Task: estimate the PBE+D3 result for a (11-20) film of InGaNAs (about 8 Å thick (on the ordered crystal's own axes), with Sb for the outermost As).
Answer: CBM depth below vacuum 4.40 eV

Task: estimate the DFT (PBE) result for 2H-LiNbS₂ (11-20) (P6₃/mmc) (6.7 Å thick layer).
Answer: CBM depth below vacuum 3.86 eV

Q: What does optB88-vdW give for a sheet of In2SeS (R3m) (4 layers) (remark: doubtful)?
A: The CBM depth below vacuum is 5.67 eV.

Q: What does HSE06@PBE give for cadmium sulphide (11-20) (P6₃/mmc) (11.5 Å thick layer)?
A: The CBM depth below vacuum is 4.56 eV.
In the lab, CdS (wurtzite, P63mc) shows an electron affinity of 4.73 eV.

Q: What does DFT (PBEsol) give for a film, in (100) orientation, of GeSiN₂O (ca. 10 Å thick, in the ordered crystal's own setting, outermost N sites occupied by As)?
A: The CBM depth below vacuum is 3.89 eV.

Q: What does r2SCAN+D3(BJ) give for a 2D slab of Ga₂SeS (P-3m1) (3 layers thick) (remark: doubtful)?
A: The CBM depth below vacuum is 3.96 eV.

Task: estimate the HSEsol result for a 2D slab of W₂Mo₂S₅Se₃ (remark: doubtful).
Answer: CBM depth below vacuum 3.70 eV

Task: estimate the WC result for zirconium germanate (001) (I4₁/a) (5.3 Å thick layer).
Answer: CBM depth below vacuum 3.55 eV

Q: What does DFT (PBEsol) give for zinc blende copper iodide (110) (8.4 Å thick layer)?
A: The CBM depth below vacuum is 2.99 eV.
In the lab, CuI (F-43m) shows an electron affinity of 3 eV.

Q: What does HSE06@PBE give for thortveitite-type yttrium pyrosilicate (110) (16.3 Å thick layer)?
A: The CBM depth below vacuum is 1.74 eV.

Q: What does WC give for wurtzite boron phosphide (10-10) (8.3 Å thick layer)?
A: The CBM depth below vacuum is 4.25 eV.

Task: estimate the HSE06@PBE result for a film, in (110) orientation, of sodium chloride (ca. 8 Å thick).
Answer: CBM depth below vacuum 1.80 eV